First-principles data

r²SCAN run on Zr2Sn (P4/nmm) finished: electronic density of states near the Fermi level (within about 0.4 eV) = 0.771 states/eV per atom
r²SCAN run on InGaPAs (Pm), V_Ga^{0} center (site 3 of 3), 24-atom simulation cell, with respect to the elemental phases (remark: doubtful) finished: E_f = 4.18 eV
AM05 run on Ag12GaSn3 (P4/mmm), Ag_Sn^{0} center (site 1 of 2), 32-atom simulation cell, with respect to the elemental phases (remark: doubtful: it includes the strain energy of another functional's geometry) finished: E_f = 0.30 eV
GGA-PBEsol run on PtGe2, slab cut parallel to the (110) plane, thickness ~11 Å, Ni replacing the outermost Pt atoms finished: electronic density of states near the Fermi level (within about 0.2 eV) = 0.370 states/eV per atom
GGA-PBEsol run on half-Heusler MgPdSb, Sn_Sb center, 12.5% Sn doping finished: electronic density of states near the Fermi level (within about 0.4 eV) = 0.374 states/eV per atom
r²SCAN run on Pb7Bi4Se13 (P-1), Cu_i^{0} center, supercell of 48 atoms finished: greatest distance moved by any host atom = 0.266 angstrom
r²SCAN run on Fe5Rh3 (Im-3m) finished: formation energy per atom = -0.21 eV atom⁻¹
PET-MAD-S 1.6 (machine-learned potential) run on K2Pd3Te4 (Fmmm) finished: V/N = 30.3 Å³/atom
optB88-vdW run on NbWMo2(100) surface (Immm), 6.3-Å-thick slab finished: WF = 4.04 eV
TASK run on ordered ZnS0.6Te0.4 (R3m), Bi_S center (site 3 of 3), sublattice concentration 1/12 (remark: doubtful: the moment doesn't fit the electron count, so bands are partly filled on this k-mesh) finished: total spin moment per cell = 0.556 μ_B, highest spin magnetic moment among all atomic sites = 0.159 μ_B
PET-MAD-S 1.6 (machine-learned potential) run on MgTl2Cl4 (C2/m) finished: lowest ω_opt(Γ) (< 0 if imaginary) = 29.72 cm-1
HISS run on YRhPt (Imma), Y_Pt^{0} center, supercell of 36 atoms finished: electronic density of states near the Fermi level (within about 0.4 eV) = 0.546 states/eV per atom
WC run on Mg4Au2Sn(0001) surface (R-3m), 7.7-Å-thick slab finished: WF = 3.35 eV
r²SCAN run on MgLaNi2P2(11-20) surface (P-3m1), 7.9-Å-thick slab finished: specific surface energy = 1.16 J/m2
r²SCAN+SOC run on NbSi2C3 (Cm), B_C center (next to 2 Nb and 2 Si), sublattice concentration 1/15 finished: electronic density of states near the Fermi level (within about 0.4 eV) = 0.274 states/eV per atom
r²SCAN+D3(BJ) run on BaTlAs (P3m1), Cd_Tl center, sublattice concentration 1/9 (remark: doubtful: it includes the strain energy of another functional's geometry) finished: ΔE_sub = 0.42 eV
DFT-LDA run on Ta8Pd(100) surface (I4/mmm), 9.6-Å-thick slab finished: electronic density of states near the Fermi level (within about 0.2 eV) = 1.103 states/eV per atom
r²SCAN+D3(BJ) run on W4ReS9Te (Cm) finished: formation energy per atom = -0.77 eV atom⁻¹
r²SCAN+rVV10 run on K2NiO2 (I4/mmm), (110) surface, 8.3 Å film finished: total magnetic moment per atom = 0.40 μB/atom
GGA-PBEsol run on MnCoPt2Ni2 (P2/m) finished: V/N = 12.4 Å³/atom
r²SCAN run on RbZnP(11-20) surface (P-6m2), 12.2-Å-thick slab finished: valence band maximum below the vacuum level = 3.56 eV
HSE run on Ag2GeTe3(010) surface (Cmc21), 3.8-Å-thick slab finished: valence band maximum below the vacuum level = 5.56 eV
r²SCAN run on Cd6Se4TeS (C222) finished: volumetric mass density = 5.437 g/cc, average nearest-neighbor distance = 2.631 angstrom, a-axis length = 6.168 angstrom, lattice parameter b = 18.47 angstrom, unit-cell parameter c = 6.165 angstrom, average nearest-neighbor distance around Te (CN = 4) = 2.802 angstrom
DFT-LDA run on CrNi2 (I4/mmm), (001) surface, 5.3 Å film finished: electronic density of states near the Fermi level (within about 0.2 eV) = 1.218 states/eV per atom